DFT results

When NV⁻ in diamond at (−0.3, −0.3, +1)% strain is calculated with r²SCAN, the zero-phonon energy E_ZPL is 2.127 eV, the Huang-Rhys coupling constant S is 2.59, the radiative lifetime (τr) is 18.9 ns and the Stark difference dipole along z is 2.54 D.